{"formula": "La3IrSi3", "sg": "C2/m", "xc": "r²SCAN", "electron occupation of the 5d subshell per lanthanum atom": 2.2, "occupied La 5d band center relative to the Fermi level [eV]": -2.13, "electron occupation of the 4f subshell per lanthanum atom": 0.2, "occupied La 4f band center relative to the Fermi level [eV]": -1.68, "electron occupation of the 5d subshell per iridium atom": 8.0, "occupied Ir 5d band center relative to the Fermi level [eV]": -2.95}
{"formula": "Eu₅Ru₂O₁₂", "sg": "C2/m", "xc": "r²SCAN", "electron occupation of the 5d subshell per europium atom": 1.1, "centre of gravity of the occupied Eu 5d states with respect to the top of the valence band [eV]": -3.03, "electron occupation of the 4f subshell per europium atom": 6.2, "centre of gravity of the occupied Eu 4f states with respect to the top of the valence band [eV]": -1.11, "electron occupation of the 4d subshell per ruthenium atom": 5.7, "centre of gravity of the occupied Ru 4d states with respect to the top of the valence band [eV]": -3.95}
{"formula": "Ni₂ZrSb", "sg": "P6₃/mmc", "xc": "r²SCAN", "electron occupation of the 5p subshell per antimony atom": 3.7, "occupied Sb 5p band center relative to the Fermi level [eV]": -4.37}
{"formula": "Ba₅Cd₂As₄O₂", "sg": "C2/m", "xc": "r2SCAN+rVV10", "electron occupation of the 5p subshell per barium atom": 5.9, "centre of gravity of the occupied Ba 5p states with respect to the top of the valence band [eV]": -13.11, "electron occupation of the 4d subshell per cadmium atom": 10, "centre of gravity of the occupied Cd 4d states with respect to the top of the valence band [eV]": -9.04, "electron occupation of the 4s subshell per arsenic atom": 1.8, "centre of gravity of the occupied As 4s states with respect to the top of the valence band [eV]": -10.25}